First-principles data

6-atom tungsten cluster supported on clean CoSi2(111) with Si-Co-Si trilayer termination, prior to any reaction with the substrate by RPBE (remark: the same calculation in r2SCAN+rVV10 missed its lab check; rests on an intact structure that is metastable against reacting with the surface; the flat form isn't level) => energy of the heaped or upright form less the flat-lying form -0.36 eV
Rh_4 adsorbed on TMS-functionalized α-cristobalite SiO2(101) (2.4 O-TMS and 2.4 OH groups per nm²), prior to any reaction with the substrate by HSE06+D3(BJ)//r2SCAN+rVV10 (remark: the same calculation in r2SCAN+rVV10 missed its lab check; may include a change of the surface itself; an atom lies within the surface; rests on an intact structure that is metastable against reacting with the surface; the flat form isn't level) => energy of the heaped or upright form less the flat-lying form -0.91 eV
Rh_5 on clean RuO2(110), prior to any reaction with the substrate by r2SCAN+rVV10 (remark: this method missed its lab check; the slab's magnetism may be an artefact) => energy of the heaped or upright form less the flat-lying form -1.07 eV
3-atom Cu cluster on Ru(0001), with a full layer of H in fcc hollows, prior to any reaction with the substrate by DFT (PBEsol) (remark: the same calculation in r2SCAN+rVV10 missed its lab check) => energy of the heaped or upright form less the flat-lying form 0.94 eV
supported Cu_4 cluster on 1L SnS2 (1T polytype), prior to any reaction with the substrate by DFT (PBEsol) (remark: the same calculation in r2SCAN+rVV10 missed its lab check; rests on an intact structure that is metastable against reacting with the surface; the flat form isn't level) => energy of the heaped or upright form less the flat-lying form -0.09 eV
a 2-atom Ti cluster on monolayer 1T-HfS2, unreacted with the surface by rev-vdW-DF2 (remark: the same calculation in r2SCAN+rVV10 missed its lab check; its magnetic state differs between methods) => energy of the heaped or upright form less the flat-lying form 2.79 eV
Pt_5 on clean GaN(10-10), prior to any reaction with the substrate by rev-vdW-DF2 (remark: the same calculation in r2SCAN+rVV10 missed its lab check; a larger cell may hold a lower, longer shape) => energy of the heaped or upright form less the flat-lying form 0.16 eV
molybdenum cluster (n = 5) on a bare TaN(100) substrate in the distorted cubic phase, prior to any reaction with the substrate by r2SCAN+rVV10 (remark: this method missed its lab check; rests on an intact structure that is metastable against reacting with the surface; the program warned about an electronic state; the slab's magnetism may be an artefact; a soft, vacancy-free slab, unlike the real crystal) => energy of the heaped or upright form less the flat-lying form -0.05 eV
Ti_3 on clean TiC(100), prior to any reaction with the substrate by RPBE (remark: the same calculation in r2SCAN+rVV10 missed its lab check; the program warned about an electronic state) => energy of the heaped or upright form less the flat-lying form 2.41 eV
W_4 on fully CH3-terminated Si(111) (one CH3 on each top Si atom), prior to any reaction with the substrate by DFT (PBEsol) (remark: the same calculation in r2SCAN+rVV10 missed its lab check; rests on an intact structure that is metastable against reacting with the surface) => energy of the heaped or upright form less the flat-lying form -0.42 eV
Ag_2 on F-terminated TiN(111), F filling every site of the next N layer, prior to any reaction with the substrate by RPBE (remark: the same calculation in r2SCAN+rVV10 missed its lab check; an idealized termination) => energy of the heaped or upright form less the flat-lying form 0.00 eV
Al_4 cluster on 1L-WSe2, prior to any reaction with the substrate by r2SCAN+rVV10 (remark: this method missed its lab check) => energy of the heaped or upright form less the flat-lying form 0.63 eV
supported W_2 cluster on bare α-MoO3(010), prior to any reaction with the substrate by r2SCAN+rVV10 (remark: this method missed its lab check; a much lower form may have been missed) => energy of the heaped or upright form less the flat-lying form 3.82 eV
a 2-atom Au cluster on bare wurtzite ZnO(10-10), unreacted with the surface by DFT (PBEsol) (remark: the same calculation in r2SCAN+rVV10 missed its lab check) => energy of the heaped or upright form less the flat-lying form 0.78 eV
Rh_4 cluster on 1L-MoTe2, prior to any reaction with the substrate by HSE06+D3(BJ)//r2SCAN+rVV10 (remark: the same calculation in r2SCAN+rVV10 missed its lab check; the program warned about an electronic state; the flat form isn't level) => energy of the heaped or upright form less the flat-lying form -0.05 eV
W_5 on one layer of hexagonal BN (h-BN), prior to any reaction with the substrate by DFT (PBEsol) (remark: the same calculation in r2SCAN+rVV10 missed its lab check) => energy of the heaped or upright form less the flat-lying form -1.86 eV
clean m-HfO2(-111) surface with an adsorbed In_4 cluster, prior to any reaction with the substrate by rev-vdW-DF2 (remark: the same calculation in r2SCAN+rVV10 missed its lab check) => energy of the heaped or upright form less the flat-lying form 0.36 eV
gold cluster containing 3 atoms, supported on copper(100), prior to any reaction with the substrate by DFT (PBEsol) (remark: the same calculation in r2SCAN+rVV10 missed its lab check) => energy of the heaped or upright form less the flat-lying form 1.24 eV
Ta_6 cluster on 1L-MoS2, prior to any reaction with the substrate by r2SCAN+rVV10 (remark: this method missed its lab check; rests on an intact structure that is metastable against reacting with the surface) => energy of the heaped or upright form less the flat-lying form -2.63 eV
a 3-atom Ir cluster on bare TaC(100), unreacted with the surface by DFT (PBEsol) (remark: the same calculation in r2SCAN+rVV10 missed its lab check) => energy of the heaped or upright form less the flat-lying form 1.34 eV
2-atom Ta cluster on hydroxylated α-Al2O3(0001), with 15.3 bridging OH per nm², prior to any reaction with the substrate by rev-vdW-DF2 (remark: the same calculation in r2SCAN+rVV10 missed its lab check; rests on an intact structure that is metastable against reacting with the surface) => energy of the heaped or upright form less the flat-lying form 0.36 eV
Zn_6 on clean AlN(10-10), prior to any reaction with the substrate by DFT (PBEsol) (remark: the same calculation in r2SCAN+rVV10 missed its lab check; a larger cell may hold a lower, longer shape) => energy of the heaped or upright form less the flat-lying form 0.06 eV
a 5-atom Ru cluster on Ag(111), unreacted with the surface by RPBE (remark: the same calculation in r2SCAN+rVV10 missed its lab check; the program warned about an electronic state; its magnetic state differs between methods) => energy of the heaped or upright form less the flat-lying form -0.45 eV
Co_2 on clean MgO(100), prior to any reaction with the substrate by r2SCAN+rVV10 (remark: this method missed its lab check) => energy of the heaped or upright form less the flat-lying form 0.26 eV